orthorhombic SrSnO3 (Pnma), In substituting for Sn, sublattice concentration 1/8 | HSE06 | calculated largest gap near E_F: 3.594 eV | calculated E_LUMO − E_HOMO: 0.000 eV; vs experimental value: SrSnO3 (Pnma): optical gap 3.88 eV (298 K, direct allowed transition, undoped, UV-visible absorption)
Hf4 N3 Si1 (P63/mmc), neutral interstitial He, vs. pure elements, 64 atoms/cell | OFR2 (remark: doubtful: it includes the strain energy of another functional's geometry) | defect formation energy: 2.93 eV
In5 Pd1 Zr1 (P4/mmm), neutral Zr on the Pd site, 28 atoms per supercell | PBEsol | near-Fermi-level density of states (DOS, window half-width ≈ 0.4 eV): 0.497 states/eV per atom
Ir1 Te5 (C2/m), (010) face, 4.1 Å slab | r2SCAN+SOC (remark: doubtful) | near-Fermi-level density of states (DOS, window half-width ≈ 0.2 eV): 0.318 states/eV per atom
La3Cu2Zn7 (C2/m), Au substituting for Cu, 1 in 6 | PBEsol | substitution energy: -0.70 eV
β-TeO3, Re substituting for Te, sublattice concentration 1/8 | r2SCAN | unit cell dimension a: 4.960 Å | cell parameter along the c axis: 13.11 Å | avg. dopant–NN distance (6 neighbors): 1.881 Å | change in average atomic volume: 0.883 %
Ca2 Pd6 Sb1 (C2/m), (110) face, 9.7 Å slab | r2SCAN+D3(BJ)+SOC | near-Fermi-level density of states (DOS, window half-width ≈ 0.2 eV): 0.461 states/eV per atom
Mg1 O7 Zn6 (I-4m2) | DD-RSH-CAM | calculated largest gap near E_F: 4.230 eV | calculated E_LUMO − E_HOMO: 4.230 eV